Simulation summary

When ordered Mg0.7Zn0.3O in Pmmn is calculated with HSE06, the calculated band gap is 4.5 eV.
We ran r2SCAN+rVV10 on ordered In0.5Al0.5N in P1 and found that its calculated band gap is 1.6 eV. Experimentally, In0.5Al0.5N (alloy, wurtzite, P63mc) has an optical gap of 2.56 eV (film, sputtered on sapphire, degenerate n-type 10^20-10^21 cm-3, Burstein-Moss shifted).
When Si39C41 in Cm is calculated with HSE06, the calculated band gap is 2.9 eV.
We ran DD-RSH-CAM with spin-orbit coupling on SrBAsO5 in P31 and found that its calculated band gap is 8.2 eV.
We ran HSE06 on HfSeS in F-43m and found that its calculated band gap is 1.0 eV.
We ran r²SCAN on ordered BiHf15.5Ti5.5O44 in P1 and found that its calculated band gap is 1.3 eV.
We ran DD-r2SCANH with spin-orbit coupling on K3SiPo3 in C2/c and found that its calculated band gap is 2.0 eV.
We ran HSE06 on Cs4MgS3 in P-1 and found that its calculated band gap is 3.5 eV.
We ran r²SCAN on YInS3 in Pnma and found that its calculated band gap is 2.1 eV.
When Ti12GeW2O32 in Fmmm is calculated with HSE06, the calculated band gap is 3.5 eV.
When Cs2GeSe3 in C2/m is calculated with r²SCAN, the calculated band gap is 2.0 eV.
When orthorhombic Y2TiO5 is calculated with HSE06, the calculated band gap is 5.2 eV.
When RbLiO in Pnma is calculated with HSE06, the calculated band gap is 3.8 eV.
We ran HSE06 on In3GaSe3 in Pnnm and found that its calculated band gap is 1.0 eV.
When SrHf8C2N8 in P2/c is calculated with r²SCAN, the calculated band gap is 0.0 eV.
When Ca3SnO3Te in Pmn21 is calculated with HSE06, the calculated band gap is 1.2 eV.